Computed values

tetragonal Fe3Rh2 in P4/mmm, tetragonal by PBEsol -> volume 12.7 Å³ per atom